Calculated properties

When the reaction BH3(g) → BH2* + H* (dissociative adsorption) at the two atoms of the upper terrace's last dimer (bare Si and bare Si) on otherwise H-covered Si(001)-2×1 with rebonded SB steps (4.73 nm² cell) is calculated with r2SCAN+rVV10 (remark: this method missed its lab check on barriers), the E$_{a}$ from the adsorbed state is 0.08 eV, the apparent activation energy (TS relative to the separated reactants) is -2.16 eV and the E$_{a}$,rev is 0.03 eV.

We ran HSE06-D3(BJ)//r2SCAN+rVV10 on the reaction SiH2Cl2(g) → SiHCl2* + H* (dissociative adsorption) at the two atoms of one dimer (bare Si and bare Si) on clean Si(001)-(2×1) with one subsurface Ge atom just below the reaction site (lateral cell area of 2.36 nm²) (remark: r2SCAN+rVV10 missed its lab check on barriers) and found that its E$_{a}$ from the adsorbed state is 0.23 eV, its apparent activation energy (TS relative to the separated reactants) is -0.39 eV, its E$_{a}$,rev is 2.12 eV and its overall reaction barrier, maximum energy rise from any state to a subsequent state is 0.23 eV.

When the reaction NH2* + BuPO3H2 → O2P(OH)Bu* + NH3 (BuPO3H2 = butylphosphonic acid) on (3 NH$_{2}$ + 1 NH$_{3}$) per 4 top Al atoms on AlN(0001) (slab cell with a surface area of 1.00 nm²) is calculated with optB88-vdW//r2SCAN+rVV10 (remark: r2SCAN+rVV10 missed its lab check on barriers; a higher saddle may lie on the way; the polar slab has an unscreened field), the activation barrier relative to the adsorbed state is 3.05 eV and the apparent barrier (transition state vs. separated reactants) is 1.99 eV.

When the etch step *InCl2 + Cl2(g) → *InCl2-Cl + Cl (on 1 As and 1 In) (Cl2 splitting its Cl-Cl bond; once the site has reacted with 2 Cl2) on bare In0.5Ga0.5As(110) (1.46 nm² cell) is calculated with HSE06-D3(BJ)//r2SCAN+rVV10 (remark: not checked against measurements; a barrierless path may exist; a lower path may exist; a surface atom is also pulled from its site; the alloy is an ordered stand-in; the saddle may be that of another motion), the barrier height above an intermediate is 0.43 eV, the energy of the transition state relative to the isolated reactants is -0.38 eV and the overall activation energy, taken as the largest climb from any state to a later one is 0.43 eV.

When the reaction OH* + Hthd → thd* + H2O (Hthd = 2,2,6,6-tetramethyl-3,5-heptanedione (enol)) on amorphous SiO$_{2}$ film surface with an areal OH density of 4.1/nm² (slab cell with a surface area of 1.45 nm²) is calculated with rev-vdW-DF2//r2SCAN+rVV10 (remark: r2SCAN+rVV10 missed its lab check on barriers; one patch of a glass that a learned potential made; the slab has a lower form), the activation barrier relative to the adsorbed state is 1.21 eV and the apparent barrier (transition state vs. separated reactants) is 0.06 eV.

We ran rev-vdW-DF2//r2SCAN+rVV10 on the reaction NH3(g) + CH3* → NH2* + CH4(g) (exchange with a surface group; the molecule's H atom bonds to the surface group's C atom, and the rest of the molecule stays on the surface) at a surface Ga atom on Al$_{0.25}$Ga$_{0.75}$N (10$\bar{1}$0) surface, otherwise clean (N-H at a neighbouring site, 1.29 nm² periodic surface cell) (remark: not checked against measurements; a higher saddle may lie on the way; one random arrangement of the alloy; the barrier may be largely the molecule's release from another site; the saddle covers only a later part of the step) and found that its E$_{a}$ from the adsorbed state is 1.46 eV, its apparent activation energy (TS relative to the separated reactants) is -0.07 eV and its barrier for the back reaction of the adsorbed products is 0.55 eV.

We ran rev-vdW-DF2//r2SCAN+rVV10 on the reaction CH3* → CH2* + H* (decomposition of an adsorbed fragment; the group's H moves to a surface N atom that is three or more bonds from its site, and its C atom bonds to a surface Ga atom that is two bonds from its site) at two bonded surface atoms (Ga-CH3 and N-H) on GaN (11$\bar{2}$0) surface, otherwise clean (lateral cell area of 1.14 nm²) (remark: r2SCAN+rVV10 missed its lab check on barriers; a structure isn't fully relaxed) and found that its activation barrier is 2.08 eV and its E$_{a}$,rev is 0.59 eV.

When the reaction H2 → H* + H* on clean NiAl(110) surface (slab cell with a surface area of 0.92 nm²) is calculated with optB88-vdW//r2SCAN+rVV10 (remark: r2SCAN+rVV10 missed its lab check on barriers), the activation barrier relative to the adsorbed state is 0.14 eV and the apparent barrier (transition state vs. separated reactants) is 0.31 eV.

We ran RPBE//r2SCAN+rVV10 on the reaction SiMe2(C2H4CF3)(NMe2) → C7H15F3NSi* + H* (by C-H scission; SiMe2(C2H4CF3)(NMe2) = (dimethylamino)dimethyl(3,3,3-trifluoropropyl)silane) on bare Cu(111) slab (slab cell with a surface area of 0.88 nm²) (remark: r2SCAN+rVV10 missed its lab check on barriers; crowded by its periodic images) and found that its activation barrier relative to the adsorbed state is 0.55 eV and its apparent barrier (transition state vs. separated reactants) is 1.55 eV.

We ran HSE06-D3(BJ)//r2SCAN+rVV10 on the reaction Ge2H6(g) → GeH3* + GeH3* (dissociative adsorption) at the two atoms of one dimer (bare Si and bare Si) on Si$_{0.25}$Ge$_{0.75}$(001)-(2×1):H, with the reaction site excluded from the H coverage (lateral cell area of 2.51 nm²) (remark: r2SCAN+rVV10 missed its lab check on barriers; a lower path may exist; one random arrangement of the alloy) and found that its E$_{a}$ from the adsorbed state is 0.70 eV, its apparent activation energy (TS relative to the separated reactants) is -0.01 eV and its overall reaction barrier, maximum energy rise from any state to a subsequent state is 0.70 eV.

We ran rev-vdW-DF2//r2SCAN+rVV10 on the etch step *Ti + *OH + HF(g) → *Ti-F + H2O(g) (HF turning OH into H2O; once the site has reacted with 1 HF) on bare anatase TiO2(001) (1.28 nm² cell) (remark: not checked against measurements; a barrierless path may exist; a better way to the gas may need less; a higher saddle may lie on the way; no saddle was found) and found that its activation barrier relative to the initial state is 1.60 eV.

When the reaction N-H* + HfCp(OMe)3 → N-Hf(OMe)3* + CpH (HfCp(OMe)3 = (cyclopentadienyl)trimethoxohafnium) on a-Si$_{3}$N$_{4}$ with 4.3 NH$_{2}$/nm² and 4.3 NH/nm² (slab cell with a surface area of 1.16 nm²) is calculated with r2SCAN+rVV10 (remark: this method missed its lab check on barriers; its edge-sharing tetrahedra may be unusually reactive; one patch of a glass that a learned potential made; the slab has a lower form), the activation barrier relative to the adsorbed state is 1.31 eV and the apparent barrier (transition state vs. separated reactants) is -0.01 eV.

When the reaction Cl* + H* → HCl(g) (recombinative desorption) at the two atoms of one dimer (Ge-Cl and Ge-H) on otherwise clean Si$_{0.75}$Ge$_{0.25}$(001)-2×1 with its in-plane lattice constant fixed to that of Si (strain −1.0%) (lateral cell area of 2.36 nm²) is calculated with rev-vdW-DF2//r2SCAN+rVV10 (remark: r2SCAN+rVV10 missed its lab check on barriers; one random arrangement of the alloy), the activation barrier is 1.42 eV, the barrier for the back reaction of the adsorbed products is 0.08 eV and the E$_{a}$,overall incl. desorption (largest energy increase from any state to a later one) is 1.61 eV.

When the etch step *Ga + *OH + HBr(g) → *Ga-Br + H2O(g) (HBr turning OH into H2O, with its Br going to Ga) on OH-terminated a-InGaZnO$_{4}$, 6.9 OH/nm² (A = 1.16 nm² per surface cell) is calculated with r2SCAN+rVV10 (remark: not checked against measurements; no saddle was found; one patch of a glass that a learned potential made; the barrier from the intact adsorbed state is unknown; the surface is metastable, as it has a lower form), the activation barrier relative to the initial state is 0.00 eV and the E$_{a}$,overall (largest rise from any state to a later one, incl. desorption) is 0.71 eV.

When the etch step *Mo + *OH + HCl(g) → *Mo-Cl + H2O(g) (HCl turning OH into H2O; once the site has reacted with 1 HCl) on Mo(110), with half a layer of O in threefold hollows (2×1) (A = 1.12 nm² per surface cell) is calculated with RPBE//r2SCAN+rVV10 (remark: not checked against measurements), the E$_{a}$ from the adsorbed state is 0.48 eV, the energy of the transition state relative to the isolated reactants is 0.40 eV and the E$_{TS}$ − E$_{products}$(ads) is 0.92 eV.

We ran RPBE//r2SCAN+rVV10 on the reaction H(g) + CH3* → CH2* + H2(g) (abstraction by a radical) at a surface Si atom at a step's edge on otherwise H-covered 4H-SiC(000-1) with bilayer steps (a neighbouring Si bears H, 2.62 nm² cell) (remark: r2SCAN+rVV10 missed its lab check on barriers; a barrierless path may exist) and found that its E$_{a}$ from the adsorbed state is 0.13 eV, its apparent activation energy (TS relative to the separated reactants) is 0.21 eV, its barrier for the back reaction of the adsorbed products is 0.50 eV and its E$_{a}$,overall incl. desorption (largest energy increase from any state to a later one) is 0.21 eV.

When the reaction Al (adatom) + Ga (top layer) → Al (top layer) + Ga (adatom) (an adatom's exchange into the top layer) on clean GaSb(110) (1.58 nm² cell) is calculated with HSE06-D3(BJ)//r2SCAN+rVV10 (remark: not checked against measurements; its electronic state is in doubt), the activation barrier is 0.77 eV and the reverse activation energy from an intermediate is 1.15 eV.

We ran r2SCAN+rVV10 on the reaction O-H* + RuO4 → O-RuO3(OH)* on amorphous WO3 with 4.1 OH per nm² (a model of tungsten's native oxide) (1.46 nm² cell) (remark: this method missed its lab check on barriers; a lower path may exist; one patch of a glass that a learned potential made) and found that its activation barrier relative to the adsorbed state is 1.28 eV and its apparent barrier (transition state vs. separated reactants) is 0.59 eV.

We ran r2SCAN+rVV10 on the ligand transfer O* + NbF5 → O-NbF4* + F*, which hands F to a top Hf atom (originally bonded to 5 O) on clean amorphous HfO$_{2}$ surface (A = 1.19 nm² per surface cell) (remark: not checked against measurements; a higher saddle may lie on the way; a ligand has nearly transferred in the adsorbed state; one patch of a glass that a learned potential made) and found that its E$_{a}$ from the adsorbed state is 0.25 eV.

We ran rev-vdW-DF2//r2SCAN+rVV10 on the reaction MoCl5 → MoCl4* + Cl* at a full inhibitor layer of butyltrihydroxysilane (bound by Si(nBu)(OH)3 → SiC4H11O3* + ½ H2; 5.4 per nm²) on bare W(110) slab (slab cell with a surface area of 1.48 nm²) (remark: not checked against measurements; from a constrained structure, not a true saddle; the adsorbed precursor is ionized, so this holds only at about one per cell; the inhibitors move aside, over an unknown barrier) and found that its activation barrier relative to the adsorbed state is 5.75 eV.

When the reaction Si-CH3 + H2 → Si-H + CH4 of one molecule with one Si-CH3 bond in porous organosilicate glass (SiCOH) with two methyl groups to three Si (modelled as Si27C18O45H54) (at the bond with the lowest transition state found) is calculated with r2SCAN on r2SCAN+rVV10 geometries (remark: barely checked against measurements; the glass is a bond-switching model; probably about 0.2 eV too low, to judge by coupled cluster on molecules), the E$_{act}$ with respect to the molecule's most favorable state next to the bond is 2.97 eV.

We ran rev-vdW-DF2 on r2SCAN+rVV10 geometries on the reaction Si-H + NH3 → Si-NH2 + H2 of one molecule with one Si-H bond in a-SiC:H (42 at.% H, Si$_{40}$C$_{44}$H$_{60}$) (for the bond with the lowest-energy transition state found) (remark: barely checked against measurements; the glass is a bond-switching model; probably about 0.2 eV too low, to judge by coupled cluster on molecules) and found that its E$_{act}$ with respect to the molecule's most favorable state next to the bond is 1.38 eV.

When the reaction Al-O + NH3 → Al-NH2 + H-O of one molecule with one Al-O bond in HfAl$_{2}$O$_{5}$ (amorphous) (single typical site: bond length 1.82 Å, Al under attack with 5 O neighbors, departing O with 3 Al neighbors and angles to the bond of 98° and 132°) is calculated with rev-vdW-DF2 on r2SCAN+rVV10 geometries (remark: barely checked against measurements; a learned potential made the glass; other bonds change too; probably about 0.2 eV too low, to judge by coupled cluster on molecules; the search is unsure in glasses with a metal; includes the molecule's move from another atom, where it may react more easily; the attacked bond doesn't fully break), the E$_{act}$ with respect to the molecule's most favorable state next to the bond is 1.50 eV.

When the reaction O-H* + SiMe2(nOct)(NMe2) → O-SiMe2(nOct)* + HNMe2 (SiMe2(nOct)(NMe2) = (dimethylamino)dimethyl(octyl)silane) on amorphous Al2O3 with 7.2 OH per nm² (2.22 nm² cell) is calculated with rev-vdW-DF2//r2SCAN+rVV10 (remark: r2SCAN+rVV10 missed its lab check on barriers; a lower path may exist; crowded by its periodic images; one patch of a glass that a learned potential made; the slab has a lower form), the activation barrier relative to the adsorbed state is 1.07 eV.

We ran optB88-vdW//r2SCAN+rVV10 on the reaction Hf(NEtMe)4 → C12H31HfN4* + H* (by C-H scission, on the surface's metal atoms; Hf(NEtMe)4 = tetrakis(ethylmethylamido)hafnium) on Ru(0001) + (2×2)-O_hcp at θ = 1/4 (slab cell with a surface area of 1.01 nm²) (remark: r2SCAN+rVV10 missed its lab check on barriers; crowded by its periodic images) and found that its activation barrier relative to the adsorbed state is 0.44 eV and its apparent barrier (transition state vs. separated reactants) is -2.41 eV.

We ran RPBE//r2SCAN+rVV10 on the etch step *PtF3 + *F → PtF4(g) (the Pt is an adatom, and takes F from the terrace) on Pt(111) + 0.9 F nm⁻² (terrace) (A = 1.07 nm² per surface cell) (remark: not checked against measurements; its electronic state is in doubt) and found that its activation barrier is 0.70 eV and its E$_{TS}$ − E$_{products}$(ads) is 0.70 eV.

When the reaction Cl* + H* → HCl(g) (recombinative desorption) at neighbouring atoms of two dimers in one row (Si-Cl and Sn-H) on 2×1-reconstructed Si(001), otherwise H-terminated (lateral cell area of 2.36 nm²) is calculated with HSE06-D3(BJ)//r2SCAN+rVV10 (remark: r2SCAN+rVV10 missed its lab check on barriers; the saddle may be that of another motion), the activation barrier is 2.23 eV, the barrier for the back reaction of the adsorbed products is 0.04 eV and the E$_{a}$,overall incl. desorption (largest energy increase from any state to a later one) is 2.55 eV.

When the reaction O-H* + SiMe3(NMe2) → O-SiMe3* + HNMe2 (SiMe3(NMe2) = (dimethylamino)trimethylsilane) on Mo native oxide, modeled as a-MoO$_{3}$ with 4.1 OH/nm² (slab cell with a surface area of 1.46 nm²) is calculated with rev-vdW-DF2//r2SCAN+rVV10 (remark: r2SCAN+rVV10 missed its lab check on barriers; a lower, reacted state exists; an electron probably moves on adsorption; from a constrained structure, not a true saddle; one patch of a glass that a learned potential made; the adsorbed molecule is an ion), the activation barrier relative to the adsorbed state is 0.33 eV.

When the etch step (*Ge)2GeF2 + HF(g) → (*Ge)GeF3 + *GeH (HF breaking the Ge-Ge back bond; once the site has reacted with 1 F2) on F/Ge(100)-(2×1) with F-Ge-Ge-F dimers (1.28 nm² slab model) is calculated with HSE06-D3(BJ)//r2SCAN+rVV10 with a ωB97M-V cluster correction (remark: r2SCAN+rVV10 missed its lab check on barriers), the E$_{a}$ (from the adsorbed state) is 1.83 eV, the E(TS) − E(separated reactants) is 1.34 eV and the E$_{a}$,rev is 1.35 eV.

When the reaction thiophene → C4H4S* (with its ring open) on bare TiN(100) (1.16 nm² cell) is calculated with r2SCAN+rVV10 (remark: this method missed its lab check on barriers), the activation barrier relative to the adsorbed state is 0.91 eV and the apparent barrier (transition state vs. separated reactants) is -0.38 eV.